Computed values

HSE06 ΔSCF on r2SCAN+rVV10 geometries run on bare monoclinic-phase HfO2 (-111) substrate, surface Hf atom (bonded to 6 O, and to Cl of the adsorbate; 1.4 Å below the adsorbate-free surface's top heavy atom) beside intact adsorbed Cl2, surface coverage 0.76 nm⁻² (remark: its lab check passed, but had no case like this; at best metastable, as a reacted form is lower; less sure for a transition metal in a compound) finished: Hf 4f7/2 CLS relative to the substrate component = 0.07 eV